Computed values

| Compound | Symmetry | Case | lab value | Theory | Remark | Surface energy σ [J/m^2] |
|---|---|---|---|---|---|---|
| InP | - | (110) slab, film 4.2 angstroms in thickness | surface energy = 0.86 J/m² ((110) face, fracture surface energy) | PBEsol | - | 0.58 |
| pyrite-type CdS₂ | Pa3̄, #205 | (001) slab, film 6.3 angstroms in thickness | - | PBEsol | - | 0.27 |
| Cu₂NCl | C2, #5 | (100) slab, film 4.7 angstroms in thickness | - | PBEsol | - | 0.36 |
| Mo₂WSi₆ | C222, #21 | (001) slab, film 13.2 angstroms in thickness | - | PBE | doubtful: it includes the strain energy of another functional's geometry | 1.94 |
| β-Sn | I4₁/amd, #141 | (110) slab, film 8.2 angstroms in thickness | Sn (I41/amd): mean surface energy = 0.673 J/m² (at melting point, in vacuum, zero creep) | PBEsol | - | 0.66 |
| HfGa2-type Al₂Ti | - | (001) slab, film 18.1 angstroms in thickness | - | PBEsol | - | 1.75 |
| FeNi2 | I4/mmm | (110) surface, 5.3 Å film | - | SevenNet-l3i5 (machine-learned potential) | - | 2.07 |
| GaInSb₂ | P3m1, #156 | (112̄0) slab, film 6.8 angstroms in thickness | - | PBEsol | doubtful: it includes the strain energy of another functional's geometry | 0.45 |
| MoTa | Cmmm, #65 | (100) slab, film 11.2 angstroms in thickness | - | PBEsol | - | 3.56 |
| rock-salt BaO | Fm3̄m, #225 | (001) slab, film 8.4 angstroms in thickness | - | rev-vdW-DF2 | doubtful: it includes the strain energy of another functional's geometry | 0.51 |
| wurtzite GaAs | P63mc | (10-10) surface, 3.5 Å film | GaAs (F-43m): surface energy = 0.76 J/m² ((110) face, fracture surface energy) | PBE | doubtful: it includes the strain energy of another functional's geometry | 0.41 |
| TiZrO₄ | C2/m, #12 | (110) slab, film 3.7 angstroms in thickness | - | PET-OMAD-S (machine-learned potential) | - | 0.69 |
| TaAgS₃ | Pnma, #62 | (001) slab, film 6.1 angstroms in thickness | - | PET-OMat-S+D3(BJ) (machine-learned potential) | - | 0.31 |
| AlGaInN₃ | P2₁, #4 | (100) slab, film 9.8 angstroms in thickness | - | r2SCAN+D3(BJ) | doubtful: it includes the strain energy of another functional's geometry | 2.25 |
| wurtzite AlP | P63mc | (11-20) surface, 9.6 Å film | - | AM05 | - | 0.86 |
| scheelite-type NaO₄I | - | (001) slab, film 5.9 angstroms in thickness | - | r2SCAN | - | 0.25 |
| FeB-type TiSi | - | (001) slab, film 9.9 angstroms in thickness | - | PBEsol | - | 2.70 |
| CGeSi₄ | Imm2, #44 | (100) slab, film 3.6 angstroms in thickness | - | PET-OMAD-S (machine-learned potential) | - | 1.01 |
| NiCo₂Si₆ | P3̄m1, #164 | (112̄0) slab, film 7.5 angstroms in thickness | - | PBEsol | - | 1.84 |
| alpha-cristobalite SiO₂ | - | (100) slab, film 12.7 angstroms in thickness | SiO2 (amorphous): mean surface energy = 0.27 J/m² (surface enthalpy) | BLYP | doubtful: it includes the strain energy of another functional's geometry | 1.85 |
| CrTiH | Amm2, #38 | (010) slab, film 8.0 angstroms in thickness | - | PBEsol | doubtful: it includes the strain energy of another functional's geometry | 2.34 |
| CuLiS | P6₃/mmc, #194 | (112̄0) slab, film 9.7 angstroms in thickness | - | r2SCAN+D3(BJ) | - | 0.89 |
| CdZn4SSe4 | Imm2 | (100) surface, 8.0 Å film | - | Stillinger-Weber (force field) | - | 0.94 |
| NbPt2 | Immm | (110) surface, 9.1 Å film | - | r2SCAN | doubtful: it includes the strain energy of another functional's geometry | 1.91 |
| Co₄ZrCaSi₄ | C2/m, #12 | (010) slab, film 3.8 angstroms in thickness | - | r2SCAN | doubtful: it includes the strain energy of another functional's geometry | 2.22 |
| trigonal Te | P3121 | (0001) surface, 11.9 Å film | - | PBE | - | 0.31 |
| Si₃C₂Ge | I4̄m2, #119 | (100) slab, film 6.5 angstroms in thickness | - | PBE | doubtful: it includes the strain energy of another functional's geometry | 1.21 |
| GaNaTe₂ | I4/mcm, #140 | (101) slab, film 13.0 angstroms in thickness | - | r2SCAN | doubtful: it includes the strain energy of another functional's geometry | 0.37 |
| TaWGe2Si2 | Amm2 | (010) surface, 9.3 Å film | - | r2SCAN | doubtful: it includes the strain energy of another functional's geometry | 2.05 |
| TiSiC₂ | P3m1, #156 | (112̄0) slab, film 6.5 angstroms in thickness | - | PBE | - | 1.86 |
| Ga3PAs2 | I-4m2 | (100) surface, 7.9 Å film | - | PBEsol+D3 | - | 0.91 |
| YGa2 | P6/mmm | (11-20) surface, 12.7 Å film | - | PBE | - | 1.21 |